First-principles data

phosphorus at a Σ = 27 (115)[1-10] symmetrical tilt boundary in an fcc copper bicrystal, one solute per 1.00 nm² of boundary area
functional: PBEsol
remark: the same calculation in r2SCAN missed its lab check
minimum segregation energy over all sites, relative to a substitutional site in bulk Cu (negative if bound): -0.28 eV